{"compound": "amorphous SiO2 on single-layer MoS2", "system": "Mo atom (bonded to 5 S at 2.35 to 2.39 Å; 2.3 Å from the defect's centre; 3.0 Å into the monolayer MoS2 from the other interface) at an S vacancy (charge 0; 1.5 Å into the monolayer MoS2 from the interface) in a stack", "method": "HSE06 on HSE06+D3(BJ) geometries", "remark": "one small model of the interface; includes a wider rearrangement of the stack; atoms move off their sites", "molybdenum partial atomic charge (IAO scheme, ground state) [e]": 0.38}